Computed values

| compound | space group | case | theory | remark | result |
|---|---|---|---|---|---|
| CdMn₃Se₂Te₂ | R3m, No. 160 | at 0.5 GPa | DFT (PBEsol) | not the ground state | lattice constant a 4.285 Å; lattice constant c 42.07 Å; density 5.141 g/cm³; mean distance to the nearest neighbour 2.576 Å; shortest distance from Se to its first shell of neighbours 2.491 Å; longest distance from Se to its first shell of neighbours 2.632 Å |
| HfZrSiO₆ | I4mm, No. 107 | - | MACE-MPA-0 (machine-learned potential) | - | lowest optical phonon at the zone centre (negative if imaginary) -297.0 cm⁻¹ |
| perovskite CdTiO₃ | Pnma, No. 62 | +1.6% uniaxial strain along [001], other dimensions held | DFT (r2SCAN) | - | median energy of the optical transitions 5.412 eV; energy relative to the unstrained cell 2.733 meV/atom; uniaxial stress, positive in tension 5.341 GPa |
| Cs₂OsCl₂Br₄ | I4/mmm, No. 139 | - | DFT (PBEsol) | - | formation energy -1.15 eV per atom |
| Zr₂Pt₂Se₇Te | P3m1, No. 156 | - | rMS-RPBEl | doubtful: it includes the strain energy of another functional's geometry | formation energy -0.81 eV per atom |
| intermetallic Co₄Ni₅Pt | Amm2, No. 38 | +5.4% shear strain between [100] and [001] | DFT (r2SCAN) | - | magnetic moment 1.15 μB per atom |
| Y₂H₂FBr₃ | P3m1, No. 156 | on the lattice of Sc2H2FBr3 | MN12-SX | - | calculated band gap 4.38 eV |
| Cu₅SnSi (copper tin silicide) | P4/mmm, No. 123 | -2% uniaxial strain along [110] | DFT (r2SCAN) | - | mean transverse strain 0.764 % |
| intermetallic PuTl₃ | Pm-3m, No. 221 | +4.5% biaxial strain in the (111) plane | LDA (VWN) | - | magnetic moment 0.00 μB per atom |
| Sc₄O (scandium oxide) | Cmce, No. 64 | - | DFT (r2SCAN) | - | volume 19.5 Å³ per atom |
| Ag₂In₂S₃Te | C2, No. 5 | - | SG4 | - | lowest optical phonon at the zone centre (negative if imaginary) 21.95 cm⁻¹ |
| intermetallic Mg₂CdY₃Cu₃ | Amm2, No. 38 | -2.25% biaxial strain in the (001) plane | r2SCAN+D3(BJ)-ATM | - | volume 20.3 Å³ per atom |